Computed values

When the elementary step Mo(NH)(OH)* → Mo(OH)* + NH* on the Mo/N termination of β-Mo$_2$N(001) is calculated with rev-vdW-DF2, the r(Mo···N) of the scissile bond in the transition structure is 2.79 Å, the magnitude of the TS imaginary frequency with the slab atoms held fixed is 303 cm^-1, the q$_{Bader}$(ads) at the TS is -0.67 e and the ZPE correction to E$_a$,fwd is -0.07 eV.